Task: estimate the r²SCAN result for Ca2Fe2O7 (space group Fd-3m).
Answer: bulk modulus 164 GPa

Task: estimate the r2SCAN+rVV10 result for BeTe (space group F-43m).
Answer: density 5.06 g/cm³, energy above competing phases -461 meV/atom and cohesive energy 3.66 eV/atom
In the lab, it shows a density of 5.09 g/cm³ and a cohesive energy of 661 kJ/mol (heats of formation).

Q: What does the RPA on formation and cohesion (on r2SCAN's orbitals) give for Sc₂RhIr₄AlB₂ (space group P4/mbm, no. 127)?
A: The formation energy by the RPA is -0.96 eV per atom and the cohesive energy by the RPA is 6.66 eV per atom.

Q: What does r²SCAN give for NiGa₂ZrN₄ (space group P3m1, no. 156)?
A: The volume is 11.1 Å³ per atom.